Simulation summary

Calculations on an atomically thin sheet of ordered InTe₀.₅S₀.₅ (R3m) (3-layer) with r2SCAN+D3(BJ) (remark: doubtful) yield an ionization energy of 5.93 eV.